Within DFT (r2SCAN), the point defect N_{O} (next to 2 Ti and 1 W) in TiWO₄ (I4̄m2, no. 119) (5% N doping) is found to have an average distance from the dopant site to its 3 nearest neighbors of 1.980 Å. The point defect Sn_{Ge} (site 2 of 7) in Y₄Ge₇ (P2₁, no. 4) (sublattice concentration 1/28) was studied in DFT (r2SCAN) (remark: doubtful: the cells may differ in a second way, such as a distortion that only some of them made, so their differences needn't come from the stated change), where its average distance from the dopant site to its 3 nearest neighbors equals 2.826 Å and its per-atom volume change ΔV/V0 equals 1.003 %. Within r2SCAN+D3(BJ), S substituting for Se (site 8 of 8) in In5Ga3Se8 (Pm) (6.25% S) is found to have an average distance from the dopant site to its 3 nearest neighbors of 2.520 Å. Within r2SCAN+rVV10, the point defect Rh_{Ag} in silver tricyanomethanide (Ima2, no. 46) (16.7% Rh doping) (remark: doubtful: a label or description may not fit the structure that was computed) is found to have an average distance from the dopant site to its 3 nearest neighbors of 2.143 Å. Within r2SCAN+D3(BJ), the point defect S_{Se} (site 2 of 2) in 4Hb-tantalum diselenide (sublattice concentration 1/32) (remark: doubtful: the cells may differ in a second way, such as a distortion that only some of them made, so their differences needn't come from the stated change) is found to have an average distance from the dopant site to its 3 nearest neighbors of 2.441 Å. The point defect Co_{Te} (site 3 of 3) in alpha-arsenic tritelluride (sublattice concentration 1/18) was studied in r2SCAN+rVV10, where its average distance from the dopant site to its 3 nearest neighbors equals 2.366 Å and its per-atom volume change ΔV/V0 equals -6.785 %. The point defect Se_{Br} (3-fold site) in Ba₄SbBr₅ (C2/m, no. 12) (sublattice concentration 1/15) was studied in DFT (r2SCAN), where its average distance from the dopant site to its 3 nearest neighbors equals 3.111 Å and its per-atom volume change ΔV/V0 equals -3.457 %. Within r2SCAN+D3(BJ), the point defect P_{S} in VZrS₂Se₂ (P3̄m1, no. 164) (sublattice concentration 1/8) is found to have an average distance from the dopant site to its 3 nearest neighbors of 2.566 Å. The point defect C_{S} (3-fold site) in chalcostibite copper antimony disulfide (6.25% C doping) was studied in DFT (r2SCAN) (remark: doubtful: the cells may differ in a second way, such as a distortion that only some of them made, so their differences needn't come from the stated change), where its average distance from the dopant site to its 3 nearest neighbors equals 2.026 Å and its per-atom volume change ΔV/V0 equals -1.784 %. The point defect S_{O} (site 7 of 8) in Nb₃AgO₈ (Cm, no. 8) (12.5% S doping) was studied in hybrid DFT (HSE06), where its average distance from the dopant site to its 3 nearest neighbors equals 2.463 Å and its per-atom volume change ΔV/V0 equals 20.85 %. Within DFT (r2SCAN), the point defect I_{Se} (3-fold site) in CuScSe₂ (P3m1, no. 156) (sublattice concentration 1/18) is found to have an average distance from the dopant site to its 3 nearest neighbors of 2.980 Å and a per-atom volume change ΔV/V0 of 1.060 %. Within DFT (PBEsol), the point defect Fe_{Te} (site 1 of 5) in Ga₇Te₁₀ (R32, no. 155) (sublattice concentration 1/20) is found to have an average distance from the dopant site to its 3 nearest neighbors of 2.462 Å and a per-atom volume change ΔV/V0 of -7.478 %. The point defect Cd_{Zn} in GaZnSr (P6₃/mmc, no. 194) (sublattice concentration 1/8) was studied in DFT (PBEsol), where its average distance from the dopant site to its 3 nearest neighbors equals 2.719 Å and its per-atom volume change ΔV/V0 equals 1.229 %. Within DFT (r2SCAN), the point defect Se_{O} (3-fold site) in CuCaO₂ (Cmcm, no. 63) (sublattice concentration 1/16) is found to have an average distance from the dopant site to its 3 nearest neighbors of 2.351 Å and a per-atom volume change ΔV/V0 of 14.97 %. Within DFT (r2SCAN), Sb substituting for Se in a sheet of ZrSn2Se6 (1 in 24) (remark: doubtful: a label or description may not fit the structure that was computed) is found to have an average distance from the dopant site to its 3 nearest neighbors of 2.741 Å. Within r2SCAN+D3(BJ), Bi substituting for Sb in SbAsS3 (Pnma) (1 in 8) is found to have an average distance from the dopant site to its 3 nearest neighbors of 2.654 Å.